Calculated properties

Compound & Space group & System & Functional & Remark & Principal ¹⁷O hyperfine value (smallest in size) [MHz] & Principal ¹⁷O hyperfine value (middle in size) [MHz] & Principal ¹⁷O hyperfine value (largest in size) [MHz] & Core-polarization part of the isotropic ¹⁷O hyperfine coupling [MHz] \\
\hline
monoclinic ZrO$_{2}$ & P2$_{1}$/c & Y$_{Zr}$–V$_{O}$ pair, charge 0, spin 1/2, on the O site with 3 Zr at a mean 2.09 Å, about C1 symmetry, nucleus: O with 3 Zr at 2.05 to 2.20 Å, 3.77 Å from the atom with the most spin & HSE06 & - & -3.68 & -4.20 & -8.17 & 0.58 \\
theta-Al$_{2}$O$_{3}$ & C2/m & N$_{O}$–V$_{Al}$ pair, charge -1, spin 1/2, on the Al site with 4 O at a mean 1.77 Å and the O site with 3 Al at a mean 1.79 Å, about C1 symmetry, nucleus: O with 3 Al at 1.76 to 1.89 Å, 3.12 Å from the atom with the most spin & HSE06 & this charge is never the stable one & -1.64 & -1.68 & -9.19 & 1.84 \\
polar orthorhombic HfO$_{2}$ & Pca2$_{1}$ & Si$_{Hf}$–Zr$_{Hf}$ pair, charge +1, spin 1/2, about C1 symmetry, nucleus: O with 1 Si at 1.87 Å and 2 Hf at 2.10 to 2.23 Å, 2.22 Å from the atom with the most spin & HSE06 & the electron may be partly the host's own & -8.66 & -9.32 & -139 & 36.8 \\
HfZrO4 & Pc & Si on Hf's site next to W on Hf's site, polar orthorhombic phase, Hf and Zr in alternate (001) planes, charge 0, spin 1, about C1 symmetry, nucleus: O with 1 W at 2.08 Å, 2 Zr at 2.15 to 2.23 Å and 1 Hf at 2.24 Å, 2.08 Å from the atom with the most spin & HSE06 & - & 1.13 & -1.99 & 5.56 & 1.40 \\